Calculated properties

ordered Cd0.5Zn0.5S0.5Se0.5 (space group P3m1, #156)
functional: PET-MAD-S 1.6 (machine-learned potential)
wavenumber of the lowest-lying optical phonon at the Brillouin zone centre (negative if imaginary): 27.09 cm⁻¹

NbOCl2Br (space group C2/m), at 4 GPa
functional: PET-OMat-S+D3(BJ) (machine-learned potential)
wavenumber of the lowest-lying optical phonon at the Brillouin zone centre (negative if imaginary): -39.29 cm⁻¹

NiAs-type TiSe, -1% biaxial strain in the (11-20) plane
functional: HSE
wavenumber of the lowest-lying optical phonon at the Brillouin zone centre (negative if imaginary): 179.1 cm⁻¹

Sr2Au4ZnAgAl4 (space group C2/m), at 1 GPa
functional: PET-MAD-S 1.6 (machine-learned potential)
wavenumber of the lowest-lying optical phonon at the Brillouin zone centre (negative if imaginary): 38.45 cm⁻¹

Zr2Al (space group I4/mcm, #140), +1.5% uniaxial strain along [100]
functional: r²SCAN
wavenumber of the lowest-lying optical phonon at the Brillouin zone centre (negative if imaginary): 96.24 cm⁻¹

CaCd2Zn2Te5 (space group Imm2, #44)
functional: r²SCAN
wavenumber of the lowest-lying optical phonon at the Brillouin zone centre (negative if imaginary): 18.29 cm⁻¹
one-third of the trace of the high-frequency dielectric tensor: 6.770
mean long-wavelength refractive index: 2.602

Li3Nb2BiO9 (space group P-3m1, #164)
functional: GGA-PBEsol
wavenumber of the lowest-lying optical phonon at the Brillouin zone centre (negative if imaginary): -200.2 cm⁻¹
one-third of the trace of the high-frequency dielectric tensor: 5.519
mean long-wavelength refractive index: 2.349

AuGa (space group P63/mmc, #194), on the lattice of AuSn
functional: HSE
wavenumber of the lowest-lying optical phonon at the Brillouin zone centre (negative if imaginary): -38.52 cm⁻¹

CsBi2F7 (space group Cmmm), +1.5% uniaxial strain along [001], other dimensions held
functional: r²SCAN
wavenumber of the lowest-lying optical phonon at the Brillouin zone centre (negative if imaginary): -101.6 cm⁻¹

SrPbO3 (space group R-3, #148), on the lattice of BaPbO3
functional: GGA-PBEsol
wavenumber of the lowest-lying optical phonon at the Brillouin zone centre (negative if imaginary): 87.86 cm⁻¹
one-third of the trace of the high-frequency dielectric tensor: 4.926
mean long-wavelength refractive index: 2.220

IrGa2 (space group Fm-3m, #225)
functional: N12
wavenumber of the lowest-lying optical phonon at the Brillouin zone centre (negative if imaginary): 173.2 cm⁻¹

alpha-oxygen (O), at 3 GPa
functional: BLYP+D3
wavenumber of the lowest-lying optical phonon at the Brillouin zone centre (negative if imaginary): 11.95 cm⁻¹

NbSe (space group P63/mmc)
functional: HISS
wavenumber of the lowest-lying optical phonon at the Brillouin zone centre (negative if imaginary): 142.6 cm⁻¹

Hg3S2Se (space group P-4m2, #115)
functional: r²SCAN
wavenumber of the lowest-lying optical phonon at the Brillouin zone centre (negative if imaginary): 10.78 cm⁻¹

hexagonal GaTe (space group P63/mmc), +5.4% shear strain between [11-20] and [1-100]
functional: rVV10
wavenumber of the lowest-lying optical phonon at the Brillouin zone centre (negative if imaginary): 15.01 cm⁻¹

zircon-type LuVO4, +0.8% biaxial strain in the (001) plane
functional: GGA-PBEsol
wavenumber of the lowest-lying optical phonon at the Brillouin zone centre (negative if imaginary): 103.3 cm⁻¹

Sr3ZnO (space group Pm-3m, #221)
functional: GGA-PBEsol
wavenumber of the lowest-lying optical phonon at the Brillouin zone centre (negative if imaginary): 70.51 cm⁻¹

CoPd5 (space group Cmmm)
functional: EAM (force field)
wavenumber of the lowest-lying optical phonon at the Brillouin zone centre (negative if imaginary): 118.6 cm⁻¹

In3Ga3Sb2P4 (space group Cm, #8), -1.6% biaxial strain in the (001) plane
functional: r²SCAN
wavenumber of the lowest-lying optical phonon at the Brillouin zone centre (negative if imaginary): 31.64 cm⁻¹

Be3MgSeTe3 (space group R3m, #160)
functional: HSE
wavenumber of the lowest-lying optical phonon at the Brillouin zone centre (negative if imaginary): 39.04 cm⁻¹

Rb2HfF6 (space group P-3m1)
functional: r²SCAN
wavenumber of the lowest-lying optical phonon at the Brillouin zone centre (negative if imaginary): 46.74 cm⁻¹
one-third of the trace of the high-frequency dielectric tensor: 2.133
mean long-wavelength refractive index: 1.460
birefringence Δn (n_e − n_o): -0.017

SrYAl4 (space group I-4m2)
functional: SevenNet-0 (machine-learned potential)
wavenumber of the lowest-lying optical phonon at the Brillouin zone centre (negative if imaginary): 77.81 cm⁻¹

rhombohedral graphite (C), at 3 GPa
functional: optPBE-vdW
wavenumber of the lowest-lying optical phonon at the Brillouin zone centre (negative if imaginary): 849.1 cm⁻¹

BaSr2Hf3O9 (space group P4/mmm)
functional: MACE-MPA-0+D3(BJ) (machine-learned potential)
wavenumber of the lowest-lying optical phonon at the Brillouin zone centre (negative if imaginary): 19.59 cm⁻¹

GaAsO3 (space group R3m)
functional: GGA-PBEsol
wavenumber of the lowest-lying optical phonon at the Brillouin zone centre (negative if imaginary): 186.8 cm⁻¹
one-third of the trace of the high-frequency dielectric tensor: 4.204
mean long-wavelength refractive index: 2.050
birefringence Δn (n_e − n_o): -0.065

PdIn (space group Pm-3m), +2% biaxial strain in the (111) plane
functional: GGA-PBEsol
wavenumber of the lowest-lying optical phonon at the Brillouin zone centre (negative if imaginary): 124.2 cm⁻¹

Al5P4Sb (space group R3m), on the lattice of Al5As4Sb
functional: r²SCAN
wavenumber of the lowest-lying optical phonon at the Brillouin zone centre (negative if imaginary): 57.16 cm⁻¹

Se (space group C2/m, #12)
functional: LDA
wavenumber of the lowest-lying optical phonon at the Brillouin zone centre (negative if imaginary): -38.87 cm⁻¹

Ga4AlN4As (space group R3m, #160)
functional: r²SCAN
wavenumber of the lowest-lying optical phonon at the Brillouin zone centre (negative if imaginary): 56.51 cm⁻¹

Ba2HgO2Br2 (space group C2/m), +2.4% uniaxial strain along [001], other dimensions held
functional: GGA-PBEsol
wavenumber of the lowest-lying optical phonon at the Brillouin zone centre (negative if imaginary): 56.37 cm⁻¹
one-third of the trace of the high-frequency dielectric tensor: 3.967
mean long-wavelength refractive index: 1.992

NiAs-type BaO, -2.4% uniaxial strain along [1-100]
functional: WC
wavenumber of the lowest-lying optical phonon at the Brillouin zone centre (negative if imaginary): 85.16 cm⁻¹

Zn5STe4 (space group I-4m2)
functional: PET-OMAD-S (machine-learned potential)
wavenumber of the lowest-lying optical phonon at the Brillouin zone centre (negative if imaginary): 43.62 cm⁻¹
mean κ_lat (T = 300 K): 8.815 W m⁻¹ K⁻¹
κ_L (⊥ c, 300 K): 10.10 W m⁻¹ K⁻¹
average lattice thermal conductivity of the isotopically pure crystal at 300 K: 9.090 W m⁻¹ K⁻¹